{"formula": "Zn2TiO3", "sg": "#187", "xc": "r2SCAN+U", "density [g/cm³]": 4.99, "states at Fermi level [per eV per atom]": 0.293}
{"formula": "SrScO", "sg": "#63", "xc": "DFT-r2SCAN", "density [g/cm³]": 3.11, "energy above competing phases [meV/atom]": 50, "cohesive energy [eV/atom]": 4.98, "states at Fermi level [per eV per atom]": 0.34}